We ran LDA on sodium chromite (C2/m) (lattice fixed to that of NaVO2) and found that its net magnetic moment is 0.0 μB per atom.
When Ni2Na2O3 (P21/c) is calculated with PBE+U, the net magnetic moment is 0.0 μB per atom.
We ran r2SCAN on nickel(II) sulfide (P63/mmc) (lattice fixed to that of NiSe) (remark: doubtful) and found that its net magnetic moment is 0.8 μB per atom.
When Cu2NiS3 (P-6m2) is calculated with r2SCAN, the net magnetic moment is 0.2 μB per atom.
When copper cobalt tin selenide (Fmm2) (-3% axial strain in the [001] direction) is calculated with LDA, the net magnetic moment is 0.0 μB per atom.
We ran PBE on Gd3LaS6 (P3m1) and found that its net magnetic moment is 2.1 μB per atom.
We ran r2SCAN on a two-dimensional structure of ZnMnPCl (remark: not the ground state) and found that its net magnetic moment is 1.2 μB per atom.
We ran PBEsol on calcium ruthenium trioxide (I4/mcm) and found that its net magnetic moment is 0.1 μB per atom.
We ran PBE on a two-dimensional structure of Cr2I2ClBr3 (-0.5% in-plane biaxial strain) and found that its net magnetic moment is 0.8 μB per atom.
We ran PBEsol on MnCdTe2 (R3m) (at 0.5 GPa) (remark: not the ground state) and found that its net magnetic moment is 1.2 μB per atom.
We ran PBEsol on PdPtCo2 (Pmmm) (ε_biax = +1.5% in the (001) plane, all other strains zero) and found that its net magnetic moment is 1.1 μB per atom.
When ZrFe2SrO6 (P4/mmm) is calculated with TPSS, the net magnetic moment is 0.2 μB per atom.
When CaCu5-type Co5La is calculated with PBEsol, the net magnetic moment is 1.2 μB per atom. In the lab, Co5La (P6/mmm) shows a saturation moment per atom of 1.21 μB.
When Eu12Co6Pb (Im-3) is calculated with PBE+U, the net magnetic moment is 4.3 μB per atom.
When Mn2CuAgAs2 (P-4m2) (lattice fixed to that of AgCuMn2P2) is calculated with LDA, the net magnetic moment is 0.0 μB per atom.
When Mn2Se3 (R-3c) (lattice fixed to that of Mn2S3) is calculated with HSE06, the net magnetic moment is 0.0 μB per atom.